compound, symmetry, system, theory, remark, result, experiment
Co₆Fe₅Ga, Immm, -, WC, -, density of states within about 0.4 eV of the Fermi level 0.819 states/eV per atom; spin polarisation near the Fermi level -57.31 %; largest spin moment on one atom 2.703 μB, -
Sn₃Te₈Zr, P2/m, -, DFT (LDA), -, density of states within about 0.4 eV of the Fermi level 0.580 states/eV per atom, -
Al₄MoTi, -, "(001) slab, about 12 Å thick ({001} on the underlying tetragonal axes)", DFT (LDA), -, density of states within about 0.2 eV of the Fermi level 0.627 states/eV per atom; largest spin moment on one atom 0.000 μB, -
Li3NbO4, I-43m, -, SevenNet-0+D3(BJ) (machine-learned potential), -, energy of formation -2.47 eV per atom, -
BaAl₂S₄ (barium aluminum sulfide), P4/nbm, -, DFT-HSE06, -, volume 25.7 Å³ per atom, -
Cs₂NiRh₂S₄, -, "(110) slab, about 8 Å thick (on the ordered crystal's own axes), with Se for the outermost S", DFT-PBEsol, -, density of states within about 0.2 eV of the Fermi level 0.921 states/eV per atom; spin polarisation near the Fermi level 12.64 %; largest spin moment on one atom 0.471 μB, -
H₅K₃Pt, P4/mbm, -, AM05, -, calculated widest gap near the Fermi level 3.070 eV; calculated gap between filled and empty levels 3.070 eV, -
Ca2AlCrF10, P-1, -, DFT-r2SCAN, -, largest spin moment on one atom 2.838 μB; energy of mixing from CaCrF5 and CaAlF5 in the C2/c structure 0.898 meV/atom, -
gamma-vanadium dihydride, -, "neutral O at an interstitial site, 24-atom cell, V-rich", TPSS, doubtful: it includes the strain energy of another functional's geometry, defect formation energy -0.77 eV, -
CdCoOS, -, "(100) film, about 11 Å thick (on the ordered crystal's own axes), with Ca for the outermost Cd", DFT-HSE06, doubtful, electron affinity 3.68 eV, -
Zr4AuGa, P4/mcc, "(101) surface, 4.2 Å film", DFT-PBEsol, -, density of states within about 0.2 eV of the Fermi level 1.311 states/eV per atom, -
open-framework elemental silicon (Si24), -, "Rh at a substitutional site (site 3 of 3), 1 in 36", DFT-HSE06, -, substitution energy 0.74 eV, -
LiAlO₂ (lithium aluminium oxide), I4₁/amd, "(110) facet, 8.2 Å film", GW (G0W0@r2SCAN), doubtful, calculated band gap 6.81 eV, -
La₂Rh₄Si₃Ti, C222, -, DFT (LDA), -, density of states within about 0.4 eV of the Fermi level 0.707 states/eV per atom, -
IrNi₂, I4/mmm, -, WC, -, density of states within about 0.4 eV of the Fermi level 1.667 states/eV per atom, -
NiB (nickel monoboride), Pnma, -, RPA@r2SCAN, -, energy of formation -0.15 eV per atom, "NiB (orthorhombic, Cmcm): formation enthalpy = -46.4 kJ/mol, or -0.24 eV/atom (298 K)"
Al₂Co₂IrMn₂Rh, P4̄m2, "neutral Mn-on-Rh antisite defect, 32-atom cell, from the pure elements", DFT-r2SCAN, doubtful, defect formation energy 1.55 eV, -
GeLi₂RaSeTe₃, Cm, -, PET-MAD-S 1.6 (machine-learned potential), -, energy of formation -1.03 eV per atom, -
Al₄CN₃Ti₈, P3̄m1, "O-on-N substitution (site 2 of 2), 11.1% O", DFT-r2SCAN, -, density of states within about 0.4 eV of the Fermi level 0.422 states/eV per atom, -
Cd5Hg3Se6Te2, P1, "Bi substituting for Te (next to 2 Cd and 2 Hg), 1 in 4", DFT (LDA), -, calculated gap between filled and empty levels 0.000 eV, -
AuFrSe, Cmcm, "neutral Au-site vacancy, 24-atom cell, from the pure elements", DFT-r2SCAN, -, defect formation energy 1.20 eV, -
Sr₄Te₃, R3̄m, "(112̄0) facet, 11.5 Å film", DFT-r2SCAN, -, work function 2.44 eV, -
LuCuO2, P63/mmc, "Ti substituting for Lu, 1 in 8", DFT-r2SCAN, "doubtful: the run may have ended in a false, metastable or unconverged electronic or spin state", largest spin moment on one atom 0.787 μB, -
Bi₂La₇N₂Sb, I4/mmm, "neutral La-site vacancy (site 1 of 3), 24-atom cell, from the pure elements", DFT-HSE06, doubtful: it includes the strain energy of another functional's geometry, defect formation energy 0.41 eV, -
Bi₆Cu₂GeSe₁₄Si, P3, -, MACE-MPA-0 (machine-learned potential), -, volume 27.6 Å³ per atom, -
Pt4SSe5Te2, P1, "neutral Se-on-Pt antisite (site 4 of 4), 24-atom cell, from the pure elements", PET-OMat-S (machine-learned potential), doubtful: it includes the strain energy of another functional's geometry, defect formation energy 2.00 eV, -
C₃Cr₂La₂, C2/m, "neutral La-site vacancy, 28-atom cell", DFT-PBEsol, -, density of states within about 0.4 eV of the Fermi level 0.597 states/eV per atom, -
P₄Pd₂Sr, I4/mmm, "(100) facet, 6.9 Å film", DFT (LDA), doubtful, work function 4.34 eV, -
MnN₄PZn₂, Fmm2, -, r2SCAN+rVV10, -, largest spin moment on one atom 3.451 μB, -
AsGa₂Sb, P1, "Cd-on-Ga substitution (site 4 of 4), 1 in 16", DFT-HSE06, -, substitution energy 1.12 eV, -
BiGeTe₃, P3̄1m, "ultrathin sheet, 1 layer", r2SCAN+D3(BJ)-ATM, -, mean electron mass 0.13 electron masses, -
NiAs-type ScTe, P63/mmc, "Nb substituting for Sc, 1 in 24", DFT-PBEsol, -, density of states within about 0.4 eV of the Fermi level 0.777 states/eV per atom, -